DFT results

formula; symmetry; system; functional; Cr-Si bond length (most elongated bond of this type) under a tensile strain of 12.5% [Å]; Cr-Si bond length (most elongated bond of this type) under a tensile strain of 15% [Å]; Cr-Si bond length (most elongated bond of this type) under a tensile strain of 16.2% [Å]; Cr-Si bond length (most elongated bond of this type) under a tensile strain of 17.5% [Å]
CrSi2; P6222; C40 structure, in tension along [10-10], other stresses relaxed; r²SCAN; 2.927; 3.019; 3.066; 3.115